Computed values

a-HfO₂ with an OH site density of 6.7 sites/nm², reaction O-[C6H11]* + Ru(EtCp)2 → O-Ru(EtCp)* + [C6H11]EtCp (Ru(EtCp)2 = bis(ethylcyclopentadienyl)ruthenium) at a full inhibitor layer of 3-hexyne (bound by hexyne + H* → C6H11*; 2.5 per nm²), less one molecule per cell,, 1.19 nm² supercell, gas pressure 10 Pa by transition-state theory on HSE06-D3(BJ)//r²SCAN+rVV10 (remark: not checked against measurements; crowded by its periodic images; one patch of a glass that a learned potential made; with estimated vibrations) → log10 of the net rate per site in s⁻¹, ignoring competing reactions (150 °C) -34.6, log10 of the net rate per site in s⁻¹, ignoring competing reactions (250 °C) -28.4, log10 of the net rate per site in s⁻¹, ignoring competing reactions (350 °C) -24.1
a-SiO₂ with an OH site density of 4.1 sites/nm², reaction O-H* + Ru(EtCp)2 → O-Ru(EtCp)* + EtCpH (Ru(EtCp)2 = bis(ethylcyclopentadienyl)ruthenium) at a full inhibitor layer of CF3COOH (bound by CF3COOH + OH* → C2O2F3* + H2O; 3.4 per nm²), less one molecule per cell,, 1.45 nm² supercell, gas pressure 10 Pa by transition-state theory on HSE06-D3(BJ)//r²SCAN+rVV10 (remark: not checked against measurements; an unconfirmed saddle; one patch of a glass that a learned potential made; the separated products may be too high; the slab has a lower form; with estimated vibrations) → log10 of the net rate per site in s⁻¹, ignoring competing reactions (150 °C) -29.3, log10 of the net rate per site in s⁻¹, ignoring competing reactions (250 °C) -24.4, log10 of the net rate per site in s⁻¹, ignoring competing reactions (350 °C) -21.0
a-Al₂O₃ with an OH site density of 7.2 sites/nm², reaction Mo(C6H6)2 → Mo(C6H6)* + C6H6 at a full inhibitor layer of acetic acid (bound by AcOH + OH* → C2H3O2* + H2O; 5.4 per nm²), less one molecule per cell,, 1.11 nm² supercell, gas pressure 10 Pa by transition-state theory on optB88-vdW//r²SCAN+rVV10 (remark: not checked against measurements; a lower path may exist; a structure isn't fully relaxed; an unconfirmed saddle; one patch of a glass that a learned potential made; the reference layer relaxed to a lower form; the separated products may be too high; the slab has a lower form; with estimated vibrations) → log10 of the net rate per site in s⁻¹, ignoring competing reactions (150 °C) -19.4, log10 of the net rate per site in s⁻¹, ignoring competing reactions (250 °C) -15.0, log10 of the net rate per site in s⁻¹, ignoring competing reactions (350 °C) -12.1
Ru(0001) (clean surface), reaction [C2H2O2]H* + RuO4 → [C2H2O2]ORuO2(OH)* at a full inhibitor layer of acetic acid (bound by AcOH → C2H3O2* + ½ H2; 7.6 per nm²), 1.57 nm² supercell, gas pressure 10 Pa by transition-state theory on rev-vdW-DF2//r²SCAN+rVV10 (remark: not checked against measurements; each molecule is taken to wait as the bound ion; from a constrained structure, not a true saddle; the adsorbed precursor is ionized, so this holds only at about one per cell; the product can fall back, so it assumes a further step that takes 1 s; with estimated vibrations) → log10 of the net rate per site in s⁻¹, ignoring competing reactions (150 °C) -4.7, log10 of the net rate per site in s⁻¹, ignoring competing reactions (250 °C) -5.5, log10 of the net rate per site in s⁻¹, ignoring competing reactions (350 °C) -6.7
non-crystalline Si₃N₄ with 4.3 surface NH₂ and 4.3 surface NH per square nanometer, reaction Ru(tmm)(CO)3 → Ru(tmm)(CO)2* + CO (Ru(tmm)(CO)3 = tricarbonyl(trimethylenemethane)ruthenium) at a full inhibitor layer of butyltrihydroxysilane (bound by Si(nBu)(OH)3 + NH2* → SiC4H11O3* + NH3; 3.4 per nm²), 1.16 nm² supercell, gas pressure 10 Pa by transition-state theory on HSE06-D3(BJ)//r²SCAN+rVV10 (remark: not checked against measurements; from a constrained structure, not a true saddle; its edge-sharing tetrahedra may be unusually reactive; one patch of a glass that a learned potential made; the final products' energy is unknown; the slab has a lower form; with estimated vibrations) → log10 of the net rate per site in s⁻¹, ignoring competing reactions (150 °C) -48.4, log10 of the net rate per site in s⁻¹, ignoring competing reactions (250 °C) -39.2, log10 of the net rate per site in s⁻¹, ignoring competing reactions (350 °C) -32.9
Cu(111) (clean surface), reaction Hf(NMe2)4 → C8H23HfN4* + H* (by C-H scission; Hf(NMe2)4 = tetrakis(dimethylamido)hafnium) at a full inhibitor layer of hexafluoroacetylacetone (enol) (bound by Hhfac → C5HO2F6* + ½ H2; 2.7 per nm²), less one molecule per cell,, 1.48 nm² supercell, gas pressure 10 Pa by transition-state theory on r²SCAN+rVV10 (remark: not checked against measurements; a product has no bond to the surface, and might desorb; an unconfirmed saddle; assumes that the H is carried off; the inhibitors move aside, over an unknown barrier; with estimated vibrations) → log10 of the net rate per site in s⁻¹, ignoring competing reactions (150 °C) 1.4, log10 of the net rate per site in s⁻¹, ignoring competing reactions (250 °C) 0.1, log10 of the net rate per site in s⁻¹, ignoring competing reactions (350 °C) -0.7
bare W(110), reaction Mo(CO)6 → Mo(CO)5* + CO* at a full inhibitor layer of benzenethiol (bound by PhSH → C6H5* + S* + ½ H2; 2.0 per nm²), 1.48 nm² cell, gas at 10 Pa by transition-state theory on r²SCAN+rVV10 (remark: not checked against measurements; with estimated vibrations) → log10 of the net rate per site in s⁻¹, ignoring competing reactions (150 °C) -9.6, log10 of the net rate per site in s⁻¹, ignoring competing reactions (250 °C) -8.3, log10 of the net rate per site in s⁻¹, ignoring competing reactions (350 °C) -7.3